DFT results

| Compound | Space group | System | Functional | Remark | Result |
|---|---|---|---|---|---|
| amorphous InGaZnO4 of low density (5.53 g/cm³) | - | O atom (bonded to 2 In and 1 Ga; 3.89 Å from the defect) at interstitial H (charge -1; as H on metal; nearest metals Zn at 1.6 Å, Zn at 2.0 Å, Zn at 2.6 Å, Ga at 3.1 Å and Ga at 3.2 Å) | LAK on r2SCAN geometries | such values missed their lab check; a learned potential made the glass; usually not the lowest form at this charge | quadrupole coupling C_Q of ¹⁷O 4.86 MHz |
| interstitial F at the (131) twin boundary in C54 TiSi₂ | - | area per solute 0.73 nm², axis convention a < b < c | DFT (PBEsol) | not checked against measurements | segregation energy from an interstitial site in bulk TiSi2 (negative if bound) (most stable site) -1.05 eV |
| gas-phase reaction Ru(CO)4(py) → Ru(CO)3(py) + CO | - | py: pyridine | a collision-limit estimate on r2SCAN-D4//PBE0-D3(BJ) | not checked against measurements | log10 of an upper bound on the high-pressure rate constant in s⁻¹ (200 °C) 3.6; log10 of an upper bound on the high-pressure rate constant in s⁻¹ (300 °C) 6.1; log10 of an upper bound on the high-pressure rate constant in s⁻¹ (400 °C) 7.8 |
| In-doped ZnO (P63mc, 2.08% of Zn sites substituted, 8.8×10²⁰ cm⁻³) | - | without spin-orbit coupling, periodic arrangement of neutral dopant atoms, undoped bulk r2SCAN cell dimensions | HSE06 on r2SCAN geometries | not checked against measurements | band velocity relative to the undoped band's (corrected for the array's band folding, at the Fermi surface) 1.01; spectral weight kept by the unfolded band (at the Fermi surface) 93 %; share of the band on In (at the Fermi surface) 6.7 %; share of the band on the replaced atom before doping (at the Fermi surface) 1.0 % |
| amorphous Al2O3 with 7.2 OH per nm² | - | reaction O-H* + CoCp2 → O-Co(C5H5)* + CpH (CoCp2 = bis(cyclopentadienyl)cobalt), 1.11 nm² cell | rev-vdW-DF2//r2SCAN+rVV10 | not checked against measurements; its electronic state is in doubt; one patch of a glass that a learned potential made; the slab has a lower form | reaction energy (from the separated reactants to the separated products) 1.44 eV; desorption energy of the gaseous product 1.32 eV |
| Hf(NMe2)4 adsorbed on fluorinated rutile TiO2(110), with 5.2 terminal F and 5.2 bridging F per nm² | - | molecular adsorbate, areal density 0.87 nm⁻² | r2SCAN+rVV10 | the gap nearly closes, so it's sensitive to the cell and method; the surface is metastable, as it has a lower form; at best metastable, as a reacted form is lower in r2SCAN+rVV10 | shortest bond from adsorbate Hf to surface F 2.08 Å; largest change in Hf-N bond length on adsorption 0.240 Å |
| a-SiCN:H with 39 at.% H (modeled as Si₃₆N₂₂C₂₈H₅₄) | - | one HCl molecule | transition-state theory on rev-vdW-DF2 on r2SCAN+rVV10 geometries | not checked against measurements; the glass is a bond-switching model; for the intact gas, which may also react with the glass; uncertain by an order of magnitude or more; a real film may be far more permeable; in some cells what the saddle joins is unconfirmed, or the top is approximate, as no saddle converged, or the gas reacts beyond the saddle, or one of the path's saddles is unconfirmed, so the barrier may be too low | log10 of the permeability in mol/(m s Pa) (dilute gas, 200 °C, median over 5 cells) -23.5; log10 of the permeability in mol/(m s Pa) (dilute gas, 400 °C, median over 5 cells) -20.9 |
| zirconium diboride | No. 191 | AlB₂ structure, sheared on the (112̄0) plane in the [0001] direction, all other stresses zero | RPBE | the same calculation in r2SCAN missed its lab check; in r2SCAN an instability sets in before the peak | ideal shear strength (first peak of the true stress) 45.6 GPa |
| a-SiO₂ in the dried state (surface concentration of free OH: 1.4/nm²) with Si sites that are strained and exposed | - | reaction O-H* + Ru(tmm)(CO)3 → O-Ru(CO)3(tmm·H)* (Ru(tmm)(CO)3 = tricarbonyl(trimethylenemethane)ruthenium), lateral cell area: 1.45 nm² | HSE06-D3(BJ)//r2SCAN+rVV10 | not checked against measurements; one patch of a glass that a learned potential made; the slab has a lower form | reaction energy (from the separated reactants to the adsorbed products) -0.83 eV |
| diamond cubic silicon | - | substitutional boron atom paired with interstitial carbon, charge 0, spin 1/2, about C2v symmetry, nucleus: Si with 4 Si at 2.34 to 2.36 Å, 4.55 Å from the atom with the most spin, mean of 4 alike | PBEsol on HSE06 geometries | the isotropic part lacks core polarization | isotropic ²⁹Si hyperfine coupling a -2.28 MHz; axial ²⁹Si hyperfine coupling b (A∥ = a + 2b) -1.16 MHz |
| layered hexagonal AlN alloyed with Sc (41.7% of the cation sublattice), flat layers imposed | - | on a wurtzite-phase (0001) template at +1% epitaxial strain, single quasirandom Al₂₈Sc₂₀N₄₈ supercell | r2SCAN+rVV10 | not checked against measurements | lattice constant a 3.341 Å; lattice constant c 4.444 Å |
| antipolar orthorhombic ZrO₂ (space group Pbca) in which lanthanum and silicon substitute for 6.25% and 3.12% of the cations, respectively, and 1.56% of the oxygen sites are left empty to compensate | - | zero pressure, one Zr₂₉La₂SiO₆₃ SQS | r2SCAN meta-GGA | not checked against measurements | energy relative to the polar Pca21 phase 1.5 meV per formula unit |
| gas-phase EI fragmentation SiClBr + e⁻ → [SiCl]⁺ + Br + 2e⁻ | - | - | r2SCAN-D4//ωB97X-D3(BJ) | not checked against measurements | thermochemical threshold energy at 0 K 11.26 eV |
| amorphous In-Ga oxide (In:Ga = 3:1) | - | H atom (neighbours In at 1.87 Å (which has 5 O), In at 1.92 Å (5 O); nearest O at 2.31 and 2.58 Å) at an O vacancy holding one H (charge 0; as H on metal; the missing O was bonded to 4 In; nearest metals In at 1.9 Å, In at 2.0 Å, In at 2.4 Å, In at 3.8 Å and In at 3.8 Å) | HSE06 on r2SCAN geometries | not checked against measurements; a learned potential made the glass; it may ionize in a larger cell; this form is never the stable one in HSE06 | isotropic ¹H hyperfine coupling 20 MHz; principal ¹H hyperfine value (smallest in size) 18.7 MHz; principal ¹H hyperfine value (middle in size) 19.1 MHz; principal ¹H hyperfine value (largest in size) 22.2 MHz |
| gaseous Y(OH)2⁺ | - | singlet, cation of: dihydroxoyttrium | ωB97X-D3(BJ) | - | zero-point energy 0.707 eV; lowest harmonic wavenumber 138 cm-1; highest harmonic wavenumber 3939 cm-1 |
| process Ga(O₂CH)₂(g) + e⁻ → Ga(O₂CH)(g) + O₂CH⁺(g, rearranged) + 2e⁻ | - | - | PBE0-D3(BJ)//ωB97X-D3(BJ) | not checked against measurements | thermochemical threshold energy at 0 K 9.92 eV |